We ran DFT-HSE06 on Ga_N in GaN (charge -1, spin 1/2, about Cs symmetry, nucleus: Ga with 3 N at 1.97 to 1.98 Å and 1 Ga at 2.20 Å, 2.2 Å from the atom with the most spin) (remark: the isotropic part lacks core polarization) and found that its A_iso(⁶⁹Ga) is -46.7 MHz and its ⁶⁹Ga anisotropic hyperfine parameter b (A∥ = a + 2b) is 4.22 MHz.